First-principles data

* 1L-LaOCl/1L-HfNCl: r²SCAN+rVV10 with HSE06 band edges (remark: this method failed a lab check: barrier for holes) band offset VBM(HfNCl) − VBM(LaOCl) 0.580 eV
* chalcopyrite zinc silicon diarsenide: HSE calculated smallest direct gap 1.77 eV [experimental value: smallest direct gap 2.13 eV (chalcopyrite, 300 K, A transition, pseudodirect material)]
* orthorhombic SrNbO3(100) on a perovskite LaLuO3(100) substrate: r²SCAN+rVV10 minimum interfacial distance 2.05 Å, interface dipole potential step ΔV 0.197 eV
* P6222 NbGe2(0001) on R-3c Al2O3(0001): r²SCAN+rVV10 minimum interfacial distance 2.47 Å, interface dipole potential step ΔV -0.105 eV
* α-BiNbO4(110)/cubic C(111): r²SCAN+rVV10 with HSE06 band edges band offset VBM(BiNbO4) − VBM(C) -1.22 eV, band offset CBM(BiNbO4) − CBM(C) -2.39 eV
* rhombohedral IrF3(10-14)/cubic ZnSe(110): r²SCAN+rVV10 with HSE06 band edges band offset VBM(IrF3) − VBM(ZnSe) 0.204 eV, band offset CBM(IrF3) − CBM(ZnSe) 1.09 eV
* monoclinic Pt3Si(110) on a SnSe(100) [Pnma] substrate: r²SCAN+rVV10 (remark: this method failed a lab check: work of separation) ideal work of separation 1.30 J m⁻²
* P63/mmc Ru(0001) on R-3 Te4O9(0001): r²SCAN+rVV10 (remark: this method failed a lab check: work of separation) ideal work of separation 1.62 J m⁻²
* 1L-PtSeS/1L-HfS2: r²SCAN+rVV10 interfacial binding energy (Eb) 14.3 meV Å⁻², interfacial distance 3.28 Å, potential step due to the interface dipole 0.0159 eV
* Ho on CdZnTe2(001): r²SCAN interface energy -2.11 J m⁻²
* bcc Li(110) on a D03 Fe3Al(110) substrate: r²SCAN+rVV10 ideal work of separation 1.94 J m⁻², minimum interfacial distance 2.52 Å, contact potential difference V_CPD -1.63 eV
* orthorhombic Ir3Si4(100)/orthorhombic PbZrO3(011) interface: r²SCAN+rVV10 with HSE06 band edges (remark: this method failed a lab check: a barrier's change between two metals on one substrate) Schottky barrier to the conduction band 0.910 eV, Schottky barrier to the valence band 2.62 eV